Simulation summary

## Sn2InAg [P-6m2]
r²SCAN results
lattice parameter along the a axis: 4.511 angstrom
c-axis lattice parameter: 11.82 angstrom
density: 7.335 g cm⁻³
mean distance to the closest neighbouring atom: 2.887 angstrom
minimum distance from In to its nearest neighbors: 2.909 angstrom